DFT results

monoclinic HfO2 (P21/c), interstitial Mo, net spin 0 μB at charge +6 and 1 μB at charge +5 | DD-r²SCAN (remark: an unsure charge correction) | ΔQ (+6/+5): 2.18 amu^½ Å | largest atomic displacement between the +6 and +5 charge states: 0.10 Å